Th₃Tl₅ [No. 63] (biaxially strained by +1% in the (001) plane) was studied in r2SCAN, where its d_max from Th to its first coordination shell equals 3.661 Å and its relative change in the (001) interplanar spacing equals -0.853 %.

ThAl [No. 63] (uniaxial [100] strain of +1.2%) was studied in r2SCAN, where its d_max from Th to its first coordination shell equals 3.337 Å and its average transverse strain equals -0.346 %.

ThCr2B6 [Immm] (-3% uniaxial strain along [001]) was studied in r2SCAN, where its d_max from Th to its first coordination shell equals 3.537 Å and its average transverse strain equals 0.644 %.

Within r2SCAN, brannerite-type thorium titanate (uniaxial [001] strain of +2%) is found to have a d_max from Th to its first coordination shell of 2.376 Å and an average transverse strain of -0.446 %.